Computed values

DFT-HSE06 run on potassium bifluoride (space group #166) finished: calculated electronic band gap = 8.73 eV
DFT-HSE06 run on PdAg2Au4 (space group Cmmm) finished: calculated electronic band gap = 0.00 eV
DFT-HSE06 run on ErWO4Cl (space group #12) (remark: 4f levels left out) finished: calculated electronic band gap = 4.45 eV
DFT-HSE06 run on RbPaSe2 (space group #166) finished: calculated electronic band gap = 0.00 eV
DFT-r2SCAN run on Au8Ga2Si (space group #12) finished: calculated electronic band gap = 0.00 eV
DFT-r2SCAN run on RbEuTe2O8 (space group C2/c) finished: calculated electronic band gap = 0.48 eV
r²SCAN+U run on Ni2HTeO6 (space group #1) finished: calculated electronic band gap = 0.81 eV
DFT-HSE06 run on Au3In (space group #139) finished: calculated electronic band gap = 0.00 eV